[GGA-PBE] WTiRu₂O₈ (tungsten titanium ruthenium oxide) (P2/m, no. 10): volume per atom = 10.9 A^3/atom
[GGA-PBE] Sn2GeSiO8 (P2/m), +4.5% biaxial strain in the (001) plane, other dimensions held: calculated minimum vertical band gap = 0.469 eV